DFT-r2SCAN predicts that cubic SnCu4Ti (space group #216) has an E_form of -0.03 eV per atom.

DFT-r2SCAN predicts that Ca2MnRh4P3 (space group P-4m2) has a ρλ figure of merit along the worst transport axis of 82.7 ×10⁻¹⁶ Ω m².

r2SCAN+U predicts that monoclinic PuKCsCl6 (space group #9) has an energy above the convex hull of 13 meV per atom and a D_calc of 3.59 g/cm3.

DFT-r2SCAN gives W5Si3-type V5Si3 an elastic stiffness constant C11 of 418 GPa, an elastic stiffness constant C12 of 90.7 GPa, an elastic stiffness constant C13 of 115 GPa, an elastic stiffness constant C33 of 351 GPa, an elastic stiffness constant C44 of 134 GPa and an elastic stiffness constant C66 of 121 GPa.

r2SCAN+rVV10 shifted to the HSE06 gap gives tetragonal YbHAt (space group #129) a refractive index in the long-wavelength limit of 2.33, an optical dielectric constant of 5.43, a n at 589 nm of 2.51, a long-wavelength refractive-index anisotropy of 0.052, a birefringence at 589 nm of 0.080 and an optical absorption edge at 1 μm⁻¹ (direct transitions only) of 2.41 eV.

DFT-r2SCAN gives monoclinic Mo6V3Ta2 (space group #12) a mean Bader charge on tantalum atoms of 0.11 e, a mean Bader charge on vanadium atoms of 0.60 e and a mean Bader charge on molybdenum atoms of -0.34 e.

r2SCAN+rVV10 predicts that Pb3SI3Br (space group P21/m) has an elastic stiffness constant C11 of 34.1 GPa, an elastic stiffness constant C12 of 19.3 GPa, an elastic stiffness constant C13 of 15.3 GPa, an elastic stiffness constant C22 of 37.6 GPa, an elastic stiffness constant C23 of 17.7 GPa and an elastic stiffness constant C33 of 31.1 GPa.

DFT-r2SCAN gives tetragonal Mn3MoTi2 (space group #123) an interband ε2 at 0.5 eV of 47, an interband ε2 at 0.75 eV of 33, an interband ε2 at 1 eV of 25, an interband ε2 at 1.25 eV of 30, an interband ε2 at 1.5 eV of 35 and an interband ε2 at 2 eV of 30.

r2SCAN+U predicts that BaFe2(PO4)2 (space group P1) has a mean atomic volume of 12.4 Å^3/atom.

DFT-r2SCAN predicts that Fe2Al5 (space group P63/mmc) has a mean Bader charge on iron atoms of -3.22 e and a mean Bader charge on aluminum atoms of 1.29 e.

DFT-r2SCAN gives hexagonal SnAlTi4N2 (space group #187) an interband ε2 at 0.5 eV of 49, an interband ε2 at 0.75 eV of 43, an interband ε2 at 1 eV of 36, an interband ε2 at 1.25 eV of 22, an interband ε2 at 1.5 eV of 20 and an interband ε2 at 2 eV of 21.

DFT-r2SCAN predicts that tetragonal SnSc8 (space group #139) has a computed band-gap energy of 0.00 eV.

DFT-r2SCAN predicts that tetragonal ZnMgCa4 (space group #123) has a real permittivity ε′ at 633 nm of -9.6 and an imaginary part of the dielectric function at 633 nm of 4.3.

DFT-r2SCAN gives cubic IrCoTiZr (space group #216) a net spin moment of 0.44 Bohr magnetons per atom.

DFT-r2SCAN predicts that monoclinic GaTi8Si2 (space group #12) has a plasma energy ħω_p of 1.60 eV, an rms Fermi velocity ⟨v_F²⟩^(1/2) of 1.69 ×10⁵ m/s, a figure of merit ρ0λ of 35.1 ×10⁻¹⁶ Ω m², a minimum unscreened plasma frequency of 1.20 eV, a largest principal plasma frequency of 1.85 eV and a ρλ product along the best axis of 27.7 ×10⁻¹⁶ Ω m².

DFT-r2SCAN gives ZrMnGe (space group P4/nmm) a net magnetization of 0.79 T and a spin polarization P at the Fermi energy of 6 %.